Q: What does r2SCAN give for Ti5W3In2 [P4/m]?
A: The net magnetization is 0.00 μ_B/atom.

Task: estimate the r2SCAN result for LaTa2NbN6 [P212121].
Answer: net magnetization 0.00 μ_B/atom

Task: estimate the r2SCAN result for YSi₅ [P1̄, no. 2].
Answer: net magnetization 0.00 μ_B/atom

Task: estimate the r2SCAN result for LaLuGa₂O₆ [Ibca, no. 73].
Answer: net magnetization 0.00 μ_B/atom

Task: estimate the r2SCAN+U result for Fe4Mo2O9 [P-1].
Answer: net magnetization 0.27 μ_B/atom

Task: estimate the HSE06 result for V(PO₄)F [C2/c, no. 15].
Answer: net magnetization 0.14 μ_B/atom

Q: What does PBEsol give for NiRh₄In₃ [Im3̄m, no. 229] (remark: the magnetic order is undecided)?
A: The net magnetization is 0.00 μ_B/atom.

Task: estimate the r2SCAN result for Sc₄BN₅ [Cc, no. 9].
Answer: net magnetization 0.00 μ_B/atom

Task: estimate the r2SCAN+rVV10 result for GeS4 [P1].
Answer: net magnetization 0.00 μ_B/atom

Q: What does r2SCAN give for MnCoAl₂ [Imma, no. 74]?
A: The net magnetization is 0.00 μ_B/atom.

Task: estimate the r2SCAN+U result for BaNi₂Cl₆ [Fd3̄m, no. 227].
Answer: net magnetization 0.00 μ_B/atom

Task: estimate the r2SCAN result for NbTl₃Sn [R3̄m, no. 166].
Answer: net magnetization 0.00 μ_B/atom

Q: What does r2SCAN give for Ca₅Bi₆NiO₁₂Cl₆ [Pm, no. 6]?
A: The net magnetization is 0.00 μ_B/atom.

Q: What does r2SCAN give for Fe2Al2Si3 [Cmcm] (remark: the magnetic order is undecided)?
A: The net magnetization is 0.00 μ_B/atom.

Q: What does r2SCAN give for Nb₄CrMn₂Be₆ [R3̄m, no. 166]?
A: The net magnetization is 0.00 μ_B/atom.

Task: estimate the r2SCAN result for FeGe [I4̄m2, no. 119].
Answer: net magnetization 0.00 μ_B/atom
Measurements on FeGe (B20, P213) find a saturation moment per atom of 0.5 μB (bulk, field-saturated helimagnet).

Q: What does r2SCAN give for Ni₂Mo₃N₆ [P6₃/mcm, no. 193]?
A: The net magnetization is 0.00 μ_B/atom.

Task: estimate the r2SCAN+U result for LuNiO₂ [P6₃/mcm, no. 193] (remark: the magnetic order is undecided).
Answer: net magnetization 0.25 μ_B/atom

Q: What does r2SCAN give for LaFeN₂ [P3₁21, no. 152]?
A: The net magnetization is 0.00 μ_B/atom.

Task: estimate the PBEsol result for BaRhO₃ [Pnma, no. 62].
Answer: net magnetization 0.00 μ_B/atom

Task: estimate the r2SCANh result for Ag(BF₄)F [P4/n, no. 85].
Answer: net magnetization 0.00 μ_B/atom

Q: What does r2SCAN+rVV10 give for Ba₂Hg₆Sc₃CrRu₄O₂₄ [R3̄, no. 148]?
A: The net magnetization is 0.07 μ_B/atom.

Q: What does r2SCAN give for Sn₅C [P3̄m1, no. 164]?
A: The net magnetization is 0.00 μ_B/atom.

Q: What does r2SCAN+rVV10 give for LaHf₃As₄ [P6₃/mmc, no. 194]?
A: The net magnetization is 0.00 μ_B/atom.

Q: What does r2SCAN give for Ca₂ScS₄ [Cmmm, no. 65] (remark: the magnetic order is undecided)?
A: The net magnetization is 0.08 μ_B/atom.

Task: estimate the r2SCAN result for Zr2WN4 [P63/mmc] (remark: the magnetic order is undecided).
Answer: net magnetization 0.00 μ_B/atom

Q: What does r2SCAN+rVV10 give for Na₄PdPtTe₄ [Pmc2₁, no. 26]?
A: The net magnetization is 0.00 μ_B/atom.

Q: What does r2SCAN give for Zn₂Ti₃O₈ [P3, no. 143]?
A: The net magnetization is 0.00 μ_B/atom.

Q: What does r2SCAN give for Pd₃AgGe [P2₁/c, no. 14]?
A: The net magnetization is 0.00 μ_B/atom.

Task: estimate the r2SCAN result for Nb₄Mn₆NiBe [P3̄m1, no. 164].
Answer: net magnetization 0.00 μ_B/atom

Task: estimate the r2SCAN+U+rVV10 result for TiSbO₂ [Pmc2₁, no. 26].
Answer: net magnetization 0.00 μ_B/atom

Q: What does r2SCAN give for Sc₂Co₃Si₅ [C2/c, no. 15] (remark: the magnetic order is undecided)?
A: The net magnetization is 0.00 μ_B/atom.